First-principles data

Calculations on NaAuI₂ in #166 with DFT-HSE06 yield a heat of formation of -0.8 eV per atom.

Calculations on AgMoO2(AsO4) in Pbca with DFT-r2SCAN yield a heat of formation of -1.4 eV per atom.